First-principles data

amorphous Al2O3 with 7.2 OH per nm², Mo(CO)6 adsorbed on a full inhibitor layer of butylamine (bound by BuNH2 + OH* → C4H10N* + H2O; 3.6 per nm²), less one molecule per cell,, 1.11 nm² cell, gas at 10 Pa
functional: transition-state theory on rev-vdW-DF2//r2SCAN+rVV10
remark: not checked against measurements; one patch of a glass that a learned potential made; the slab has a lower form; with estimated vibrations
log₁₀ of the equilibrium fractional surface coverage of the undissociated molecule at 250 °C, reactions excluded: -8.2

bare W(110), tetrakis(dimethylamido)hafnium adsorbed on a full inhibitor layer of benzenethiol (bound by PhSH → C6H5* + S* + ½ H2; 2.0 per nm²), less one molecule per cell,, 1.48 nm² cell, gas at 10 Pa
functional: transition-state theory on rev-vdW-DF2//r2SCAN+rVV10
remark: not checked against measurements; with estimated vibrations
log₁₀ of the equilibrium fractional surface coverage of the undissociated molecule at 250 °C, reactions excluded: -6.1

bare Ru(0001), phenol adsorbed, 1.01 nm² cell, gas at 10 Pa
functional: transition-state theory on rev-vdW-DF2//r2SCAN+rVV10
remark: this method missed its lab check on desorption
log₁₀ of the equilibrium fractional surface coverage of the undissociated molecule at 250 °C, reactions excluded: 0.0

bare Mo(110) slab, bis(ethylcyclopentadienyl)ruthenium adsorbed on a full inhibitor layer of (dimethylamino)trimethylsilane (bound by SiMe3(NMe2) → SiC5H14N* + ½ H2; 2.0 per nm²), 1.54 nm² cell, gas at 10 Pa
functional: transition-state theory on r2SCAN+rVV10
remark: not checked against measurements; the adsorbed precursor has a lower state, perhaps behind a barrier; with estimated vibrations
log₁₀ of the equilibrium fractional surface coverage of the undissociated molecule at 250 °C, reactions excluded: -7.7

bare Cu(111) slab, pyridine adsorbed, 0.88 nm² cell, gas at 10 Pa
functional: transition-state theory on rev-vdW-DF2//r2SCAN+rVV10
remark: this method missed its lab check on desorption
log₁₀ of the equilibrium fractional surface coverage of the undissociated molecule at 250 °C, reactions excluded: -5.6

a-HfO₂ slab with 6.7 surface OH per nm², 1-hexene adsorbed, 1.19 nm² cell, gas at 10 Pa
functional: transition-state theory on r2SCAN+rVV10
remark: not checked against measurements; one patch of a glass that a learned potential made
log₁₀ of the equilibrium fractional surface coverage of the undissociated molecule at 250 °C, reactions excluded: -5.1

a-TiO₂ slab with 4.1 surface OH per nm², butanethiol adsorbed, 1.46 nm² cell, gas at 10 Pa
functional: transition-state theory on ωB97M-V//r2SCAN+rVV10
remark: not checked against measurements; one patch of a glass that a learned potential made
log₁₀ of the equilibrium fractional surface coverage of the undissociated molecule at 250 °C, reactions excluded: -3.6

amorphous Ta2O5 with 4.7 OH per nm², H2 adsorbed on a full inhibitor layer of acetylacetone (enol) (bound by Hacac + OH* → C5H7O2* + H2O; 3.1 per nm²), 1.27 nm² cell, gas at 10 Pa
functional: transition-state theory on rev-vdW-DF2//r2SCAN+rVV10
remark: r2SCAN+rVV10 missed its lab check on layers' densities and losses; one patch of a glass that a learned potential made; the slab has a lower form
log₁₀ of the equilibrium fractional surface coverage of the undissociated molecule at 250 °C, reactions excluded: -7.2

clean TiN(100), tricarbonyl(trimethylenemethane)ruthenium adsorbed on a full inhibitor layer of 1-hexyne (bound by BuCCH → C6H9* + ½ H2; 5.6 per nm²), less one molecule per cell,, 1.78 nm² cell, gas at 10 Pa
functional: transition-state theory on rev-vdW-DF2//r2SCAN+rVV10
remark: not checked against measurements; with estimated vibrations
log₁₀ of the equilibrium fractional surface coverage of the undissociated molecule at 250 °C, reactions excluded: -10.0

methylated amorphous SiO2 (a model of SiOCH), with 2.8 Si-CH3 and 1.4 OH per nm², trimethylaluminium adsorbed, 1.45 nm² cell, gas at 10 Pa
functional: transition-state theory on ωB97M-V//r2SCAN+rVV10
remark: not checked against measurements; one patch of a glass that a learned potential made; the slab may have a lower form
log₁₀ of the equilibrium fractional surface coverage of the undissociated molecule at 250 °C, reactions excluded: -4.9

a-InGaZnO₄ slab with 6.9 surface OH per nm², HfCl4 adsorbed, 1.16 nm² cell, gas at 10 Pa
functional: transition-state theory on r2SCAN+rVV10
remark: not checked against measurements; includes a rearrangement of the surface; one patch of a glass that a learned potential made; the adsorbed molecule has a nearly broken bond; the slab has a lower form
log₁₀ of the equilibrium fractional surface coverage of the undissociated molecule at 250 °C, reactions excluded: 0.0

a-Si₃N₄ slab terminated by NH₂ (4.3 nm⁻²) and NH (4.3 nm⁻²), bis(cyclopentadienyl)dimethylhafnium adsorbed on a full inhibitor layer of acetylacetone (enol) (bound by Hacac + NH2* → C5H7O2* + NH3; 3.4 per nm²), 1.16 nm² cell, gas at 10 Pa
functional: transition-state theory on HSE06-D3(BJ)//r2SCAN+rVV10
remark: not checked against measurements; one patch of a glass that a learned potential made; the slab has a lower form; with estimated vibrations
log₁₀ of the equilibrium fractional surface coverage of the undissociated molecule at 250 °C, reactions excluded: -7.4

buckled-dimer p(2×2) phase of the clean Si₀.₅Ge₀.₅ (100) face, PH3 adsorbed, 1.22 nm² cell, gas at 10 Pa
functional: transition-state theory on r2SCAN+rVV10
remark: not checked against measurements; one random arrangement of the alloy
log₁₀ of the equilibrium fractional surface coverage of the undissociated molecule at 250 °C, reactions excluded: -0.3

Si(100)-(2×1):H with one H per dimer atom, (tert-butyl)phosphine adsorbed, 1.18 nm² cell, gas at 10 Pa
functional: transition-state theory on r2SCAN+rVV10
remark: not checked against measurements
log₁₀ of the equilibrium fractional surface coverage of the undissociated molecule at 250 °C, reactions excluded: -9.8

Cu₂O(100) model of the Cu native oxide, with 5.6 bridging OH sites per nm², MoF6 adsorbed, 1.43 nm² cell, gas at 10 Pa
functional: transition-state theory on HSE06-D3(BJ)//r2SCAN+rVV10
remark: not checked against measurements; a structure isn't fully relaxed; an electron probably moves on adsorption; its electronic state is in doubt; the adsorbed molecule is an ion
log₁₀ of the equilibrium fractional surface coverage of the undissociated molecule at 250 °C, reactions excluded: 0.0